Calculated properties

According to DFT (r2SCAN), a neutral rhodium-site vacancy (V_Rh) in Os1 Rh1 Sc2 in Fm-3m, No. 225 (rhodium chemical potential at its upper limit) has a formation enthalpy of 2.4 eV.